First-principles data

LDA gives In substituting for Ga in Ti2Ru3Ga (space group P-3m1) (1 in 6) (remark: doubtful: it includes the strain energy of another functional's geometry) an energy of substitution of 1.2 eV.

PBEsol predicts that mercury at the indium position (Hg$_\text{In}$) in a sheet of InSbO$_3$ (1 in 6) has an energy of substitution of 4.5 eV.

BEEF-vdW gives Sb substituting for Se (site 3 of 4) in Cd5ZnS2Se4 (space group Cm) (1 in 12) (remark: doubtful: it includes the strain energy of another functional's geometry) an energy of substitution of 2.3 eV.

TM predicts that Pb substituting for Sb in Hf2GeSb (space group R3m) (1 in 13) (remark: doubtful: it includes the strain energy of another functional's geometry) has an energy of substitution of 1.8 eV.

PBEsol predicts that Au substituting for Pb (site 4 of 4) in Pb7S5Se2 (space group C2/m) (1 in 21) has an energy of substitution of 2.1 eV.

SevenNet-0 (machine-learned potential) predicts that nitrogen at the sulfur position (N$_\text{S}$) (site 2 of 2) in BaHf$_4$S$_8$ (space group R$\bar{3}$m) (1 in 16) has an energy of substitution of 0.0 eV.

r2SCAN gives silicon at the aluminum position (Si$_\text{Al}$) in CaAu$_8$Al$_4$ (space group C2/m) (1 in 8) an energy of substitution of 1.3 eV.

r2SCAN+SOC gives aluminum at the silicon position (Al$_\text{Si}$) in Ag$_2$CuSiS$_4$ (space group I$\bar{4}$) (1 in 4) (remark: doubtful: it includes the strain energy of another functional's geometry) an energy of substitution of -0.3 eV.